Calculated properties

| Compound | Symmetry | Case | Functional | Remark | Result |
|---|---|---|---|---|---|
| Pt7Cu | Fm-3m | Al-for-Cu substitution, 1-in-4 replacement | r²SCAN | - | lattice constant a 7.812 Å; mean distance from the doped site to its 12 nearest neighbours 2.756 Å; change in volume per atom 0.256 % |
| SnGe4C | Cm | In-for-Ge substitution (next to 1 C), dopant: In, 12.5% | r²SCAN | - | lattice constant a 13.21 Å; lattice constant b 3.694 Å; lattice constant c 5.705 Å; mean distance from the doped site to its nearest neighbour 2.197 Å; change in volume per atom 3.031 % |
| GeSiO4 | P21/c | - | r²SCAN | - | lattice constant a 5.104 Å; lattice constant b 4.308 Å; lattice constant c 5.104 Å; density 5.335 g/cm³; mean distance to the nearest neighbour 1.783 Å; β of the conventional cell 114.0 ° |
| Ta5V2C7 | R-3m | N-for-C substitution (site 3 of 4), dopant: N, 14.3% | r²SCAN | - | lattice constant a 3.102 Å; lattice constant c 52.89 Å; mean distance from the doped site to its 6 nearest neighbours 2.196 Å; change in volume per atom -0.391 % |
| PdPtSn | P2_1/m | - | r²SCAN | - | lattice constant a 4.076 Å; lattice constant b 3.907 Å; lattice constant c 6.690 Å; density 13.25 g/cm³; mean distance to the nearest neighbour 2.670 Å; mean distance from Pd to its 11 nearest neighbours 2.932 Å |
| Ta2PdS6 | C2/m | Si-for-S substitution (site 3 of 3), 1-in-18 replacement | r2SCAN+D3(BJ) | - | lattice constant a 11.85 Å; lattice constant b 3.237 Å; lattice constant c 10.10 Å; mean distance from the doped site to its 3 nearest neighbours 2.402 Å; change in volume per atom 0.828 % |
| φ-AgIn2 | I4/mcm | Ga substituting for Ag, 1 in 8 | r²SCAN | doubtful: the k-mesh, or the interpolation on it, may be too coarse | lattice constant a 6.886 Å; lattice constant c 5.702 Å |
| BeZnSe2 | Pna2_1 | Bi-for-Se substitution (site 1 of 2), 1-in-16 replacement | HSE06 | - | lattice constant a 6.580 Å; lattice constant b 7.753 Å; lattice constant c 6.373 Å; mean distance from the doped site to its 4 nearest neighbours 2.565 Å; change in volume per atom 2.258 % |